r²SCAN run on CaCd3O4 (Cmmm) finished: bulk modulus B = 140 GPa
r²SCAN run on merwinite (tricalcium magnesium disilicate) finished: bulk modulus B = 111 GPa